wurtzite AlN with La on 16.7% of the cation sites, (0001) film at 0% biaxial strain, one quasi-random Al40La8N48 cell, single domain
functional: r2SCAN+rVV10
remark: not checked against measurements
C11: 287 GPa
C12: 133 GPa
C13: 105 GPa
C33: 310 GPa
C44: 80 GPa